Computed values

scalar-relativistic r²SCAN run on pair of neutral P and Cr atoms in vacuum, lowest electronic state identified finished: E(HOMO) at a distance of 0.5 Å = -2.95 eV, E(HOMO) at a distance of 0.6 Å = -4.47 eV, E(HOMO) at a distance of 0.7 Å = -5.13 eV, E(HOMO) at a distance of 0.8 Å = -4.80 eV, E(HOMO) at a distance of 0.9 Å = -3.85 eV, E(HOMO) at a distance of 1 Å = -3.41 eV
r²SCAN-D4//ωB97X-D3(BJ) run on gas-phase abstraction Ru(C2H5)Cp(CO)2 + H → Ru(C2H4)Cp(CO)2 + H2 (remark: the same calculation in ωB97M-V missed its lab check on transition metals' reaction enthalpies) finished: enthalpy of reaction at 298 K = -69.3 kJ mol⁻¹
rev-vdW-DF2//r²SCAN+rVV10 run on AlMe2Cl adsorbed on 4H-SiC(000-1), with one H on each top C atom, non-dissociative adsorption, θ = 1.02 nm⁻² (remark: not checked against measurements; counts from the monomer, though the vapour can be largely dimers) finished: adsorption energy E_ads (negative = exothermic) = -0.42 eV
PBEsol ΔSCF on r²SCAN geometries run on α-Al₂O₃, Ag replacing Al, charge -2, atom: Al with 6 O at 1.87 to 1.95 Å, 3.0 Å from the defect (remark: such values missed their lab check, which had only other elements) finished: Al 2p BE shift vs. pristine crystal = -1.17 eV
r²SCAN+rVV10//rev-vdW-DF2 run on bond-breaking step that turns adsorbed CH₃CH(CH₃)NC(CH₃)NC(CH₂)CH₃ into adsorbed CH₃CH(CH₃)NC(CH₃)NC(CH)CH₃ plus hydrogen adatom on Al/Ni-terminated NiAl(110) (remark: not checked against measurements) finished: reaction energy for separately adsorbed reactants and products = -0.23 eV
DFT (r2SCAN) run on P21/c HfO₂ co-doped with 3.12% Gd and 3.12% Sc on the cation sublattice, charge-compensated by vacancies on 1.56% of O sites, zero external stress, random alloy modelled by one Hf₃₀GdScO₆₃ SQS finished: mean static relative permittivity at constant strain = 17.5, lowest principal clamped static permittivity ε^S = 14.7, intermediate principal static dielectric constant (strain-clamped) = 18.2, ε_max^S (static, largest principal value) = 19.6
B2GP-PLYP-D3(BJ)//ωB97X-D3(BJ) run on gaseous ReO2Me, name: methyldioxorhenium finished: vertical ionization potential = 9.28 eV
PBE0-D3(BJ)/SMD//B3LYP-D4 with no outer waters run on aqueous conversion of [Hf(NO3)(OH)3(H2O)3] (capped octahedral, singlet, ligand bound by 1 O) to [Hf(NO3)(OH)3(H2O)2] (octahedral, singlet, ligand bound by 1 O), balanced by liquid water; ligand, in any protonation state: nitrate (remark: not checked against measurements) finished: standard Gibbs free energy change at 25 °C = -26.0 kJ mol⁻¹
r²SCAN+rVV10 run on Ga-doped wurtzite AlN with Ga on 8.33% of cation sites, zero external stress, random alloy modelled by one Al₄₄Ga₄N₄₈ SQS (remark: the same calculation in HSE06 missed its lab check) finished: calculated E_gap (counting any defect levels) = 4.62 eV
PBEsol ΔSCF on r²SCAN+rVV10 geometries run on clean (-111) face of ZrO₂ in the monoclinic phase, surface O atom (bonded to 3 Zr, and to Mo of the adsorbate; 0.9 Å below the adsorbate-free surface's top heavy atom) beside intact adsorbed MoO2Cl2, at a coverage of 0.75/nm² (remark: its lab check passed, but had no case like this; at best metastable, as a reacted form is lower) finished: O 1s core-electron binding energy (CEBE) from the adsorbate-free substrate's vacuum level on a scale anchored to one measured line = 534.92 eV, O 1s core-level shift with respect to the substrate line = -0.42 eV
rev-vdW-DF2//r²SCAN+rVV10 run on bare copper(111), full inhibitor layer of butyl(dimethylamino)dimethylsilane (bound by SiMe2(nBu)(NMe2) → SiC8H20N* + ½ H2), lateral cell area 1.48 nm², 1.3 molecules per square nanometre (remark: r2SCAN+rVV10 missed its lab check on layers' densities and losses) finished: mean energy of reaction per molecule = -0.27 eV, ΔE for re-adding the most weakly bound molecule to the layer = -0.33 eV
ωB97M-V/SMD//B3LYP-D4 run on the intermediate in the aqueous cleavage of the Si-O bond of Si(OH)2(O⁻)-OSiH3 (a cluster model of SiO2 in an alkali) by H3PO4, 3 further explicit waters, etchant at 1 mol/L, associative path; at this point: adduct finished: WBI(Si–O_leaving) = 0.57, intrinsic atomic orbital (IAO) charge on the Si center = 1.86 e, IAO-derived partial atomic charge on the O being displaced = -1.05 e
rev-vdW-DF2 on r²SCAN+rVV10 geometries run on amorphous Si₃₆O₇₅H₆ cell representing SiO₂ with one OH per six silicon atoms, one NH3 molecule (remark: not checked against measurements; the glass is a bond-switching model) finished: median lowest-site insertion energy E_ins (5 cells, free-gas reference, negative = bound) = -0.80 eV
hybrid DFT (HSE06) run on H interstitial in amorphous In-Zn-O (In:Zn = 1:2), mean over 8 sites with 1 In + 1 Zn around the site, Fermi level at the conduction band minimum, against ½H2 (remark: a learned potential made the glass; not checked against measurements; some of its traps are shallow in r2SCAN, and may ionise in a larger cell) finished: energy of formation at charge -1, taking only the hydride form for charge -1 = 1.31 eV
harmonic transition-state theory on r²SCAN+rVV10//rev-vdW-DF2 run on TiF₄* + AlH₃* ⟶ AlH₃F* + TiF₃* step at the Al-terminated γ-TiAl (110) slab (remark: the same calculation in rev-vdW-DF2 missed its lab check on barriers; the slab's lower magnetic state isn't used) finished: log₁₀(k1/s⁻¹), forward step, per site with θ = 1 for each adsorbed reactant, T = 200 °C = 6.9, log₁₀(k1/s⁻¹), forward step, per site with θ = 1 for each adsorbed reactant, T = 300 °C = 8.0, log₁₀(k1/s⁻¹), forward step, per site with θ = 1 for each adsorbed reactant, T = 400 °C = 8.8
PBE0-D3(BJ)/SMD//B3LYP-D4 run on HF-mediated Si–N bond cleavage in the Si(NHSiH₃)F₂-NHSiH₃ cluster model of SiN_x in water, microsolvated by 3 extra waters, 1 mol/L etchant, associative route (remark: this method missed its lab check; the change with temperature is unreliable; ωB97M-V's Si-N barriers are far below those from measured etch rates) finished: per-bond log10 TST rate (rate in s⁻¹) for 1 M etchant at T = 80 °C = 5.0
r²SCAN-D4/SMD//B3LYP-D4 run on Si-N cleavage reaction in silicon nitride wet etching by aqueous H₂PO₄⁻ (model cluster Si(NHSiH₃)₂(OH)-NHSiH₃), associative pathway, second alternative to the lowest one located, 3 additional explicit waters, etchant concentration 1 mol/L (remark: this method missed its lab check; ωB97M-V's Si-N barriers are far below those from measured etch rates) finished: ΔG‡ at 25 °C (maximum rise in G from the reactants or any prior minimum) = 59.5 kJ mol⁻¹
r²SCAN+rVV10 run on tetragonal (P42/nmc) ZrO₂ doped with 6.25 at.% Si (cation basis), epitaxially strained to the (111) plane of the polar phase at +3% biaxial strain, in its own lowest-energy orientation, single Zr₃₀Si₂O₆₄ SQS (remark: not checked against measurements; the tetragonal cell is distorted, and is tetragonal only on average) finished: ε∞ (mean) = 4.90
harmonic transition-state theory on RPBE//rev-vdW-DF2 run on reaction Ti(N(CH3)2)2* + H* → Ti(N(CH3)2)* + HN(CH3)2* on Si-terminated TiSi(210) (axes b < c < a) (remark: a lower minimum lies just before the saddle; only an estimate, as no saddle converged) finished: log₁₀(k1/s⁻¹), forward step, per site with θ = 1 for each adsorbed reactant, T = 200 °C = 1.2, log₁₀(k1/s⁻¹), forward step, per site with θ = 1 for each adsorbed reactant, T = 300 °C = 3.3, log₁₀(k1/s⁻¹), forward step, per site with θ = 1 for each adsorbed reactant, T = 400 °C = 4.8
RPBE on r²SCAN geometries run on hexagonal MoP (P-6m2), interstitial Co diffusion (remark: not checked against measurements) finished: migration barrier Em (∥ [001]) = 1.79 eV, upper bound on the migration barrier for three-dimensional diffusion = 3.31 eV, formation energy of the highest transition state for Co migration, referenced to bulk Co = 4.17 eV
CCSD(T)//ωB97X-D3(BJ) run on gas-phase negative ion formation via e⁻ + C₂F₃Br → CF₂CBr⁻ + F, parent molecule: bromotrifluoroethylene (remark: not checked against measurements) finished: 0 K thermochemical limit for the reaction = 2.38 eV
optB88-vdW//rev-vdW-DF2 run on C(ads) layer on Si/Ti-terminated TiSi₂(131) (C54 structure with a < b < c), lateral cell area: 1.11 nm² (remark: not checked against measurements; the surface itself rearranges; at best metastable in rev-vdW-DF2) finished: average formation energy per adsorbed species at 11.8 per square nanometre, relative to CH₄ and H₂ in the gas phase = 1.91 eV
rev-vdW-DF2 run on a parallel bilayer of WS2 midway between AbA BcB and AbA CaC stacking, sites lettered from the bottom, anions in capitals, doped by two symmetric gates, carriers at 300 K, atoms held fixed (remark: not checked against measurements) finished: Fel − Fel(AbA BcB) at 3×10¹³ holes per cm² = 16.28 meV per unit cell, Fel − Fel(AbA BcB) at 1×10¹³ holes per cm² = 15.72 meV per unit cell, Fel − Fel(AbA BcB) at 0.3×10¹³ holes per cm² = 15.46 meV per unit cell, electronic free energy relative to AbA BcB stacking with no carriers = 15.34 meV per unit cell, Fel − Fel(AbA BcB) at 0.3×10¹³ electrons per cm² = 15.34 meV per unit cell, Fel − Fel(AbA BcB) at 1×10¹³ electrons per cm² = 15.34 meV per unit cell
HSE06 on r²SCAN+rVV10 geometries run on M-phase (P21/c) HfO₂ (-101) film with 8 layers of metal ions and vacuum on both sides, relaxed in-plane lattice parameters, as-cut surface areas, clean surfaces (remark: not checked against measurements) finished: specific surface energy (mean of both faces) = 1.40 J/m^2, energy above the bulk monoclinic (P21/c) polymorph = 378.2 meV per cation, absolute difference in E_vac between the top and bottom surfaces = 0.00 eV
HSE06 on r²SCAN geometries run on In-Ga-Zn oxide (amorphous, 10:1:1 metal atomic ratio), In atom (bonded to 6 O at 2.06 to 2.38 Å), quenched structure 1, no defects (remark: such values missed their lab check, which had only other elements; a learned potential made the glass) finished: ¹¹⁵In quadrupolar coupling constant C_Q = 242 MHz
LDA on r²SCAN+rVV10 geometries run on F in place of O at the 180° domain wall on (11-20) in R3c LiNbO3, the Y wall, charge +1, defect at (0.625, 0.875, 0.25) of the non-polar parent's rhombohedral cell, one defect per 82 Å² of wall (remark: not checked against measurements; uncorrected for its images' field, which can attract the wall) finished: energy barrier for the domain wall to step through the defect in the easier direction = 0.098 eV, energy barrier for the DW to step through the point defect, hard direction of motion = 0.233 eV, overall energy barrier for the domain wall to pass the defect, easier direction = 0.320 eV, overall migration barrier of the domain wall past the defect in the harder direction = 0.330 eV
DFT (LDA) run on KTaO₃ with the perovskite structure, (001) film at 0% biaxial strain, space group Pm-3m, pseudocubic axes a ≤ b (remark: not checked against measurements) finished: lattice parameter a = 3.957 angstrom, b-axis length = 3.957 angstrom, unit-cell edge length c = 3.957 angstrom, formula-unit volume = 61.97 Å^3, average cation–anion–cation bond angle between linked octahedra = 180.0 deg
r²SCAN-D4//ωB97X-D3(BJ) run on gas-phase dissociative electron attachment e⁻ + InH(OMe)2 → In(OMe)2 + H⁻ (remark: not checked against measurements) finished: 0 K thermochemical limit for the reaction = 2.00 eV
r²SCAN+rVV10 run on hydrogenated amorphous SiCN with 21 atomic percent hydrogen (simulated as Si₄₆N₃₂C₂₆H₂₈), one Ar atom, at the bottleneck window of one cell, a ring made up of 9 Si, 4 C and 5 N, centered 1.34 Å from the nearest atom of the guest-free glass, shortest contact r(Ar···H) = 2.05 Å (remark: the glass is a bond-switching model) finished: jump length across the barrier = 6.0 angstrom, largest shift in position of a glass atom from before to after the hop = 0.4 angstrom, Em of that single hop from its higher-energy site (coarser settings) = 1.78 eV, single-jump Ea from the more stable side (coarser settings) = 2.58 eV
DFT (LDA) run on polar orthorhombic (Pca21) Hf₀.₅Zr₀.₅O₂ with Ba on 3.12% of the cation sites and compensating vacancies on 1.56% of the O sites, (111) film, +1% biaxial strain, Zr₁₆Hf₁₅BaO₆₃ SQS cell, single domain, axis 1 = long axis, axis 3 ∥ P (fluorite reference) (remark: not checked against measurements) finished: elastic tensor component C11 = 370 GPa, elastic tensor component C22 = 363 GPa, elastic tensor component C33 = 362 GPa, elastic tensor component C23 = 120 GPa, elastic tensor component C13 = 115 GPa, elastic tensor component C12 = 142 GPa
r²SCAN+rVV10 on rescaled rev-vdW-DF2 geometries run on layer of atomic H on the Si-terminated IrSi(011) surface, axes b < a < c, 10.2 H atoms/nm² (remark: the same calculation in rev-vdW-DF2 missed its lab check on pure metals) finished: mean adsorption energy per H atom (H taken from gaseous ½ H2, negative if exothermic) = -0.62 eV
DFT (LDA) run on rock salt Al0.83Sc0.17N with Ga on 50% of the cation sites, stress-free, one quasi-random Ga24Al16Sc8N48 cell finished: lattice parameter a = 4.180 angstrom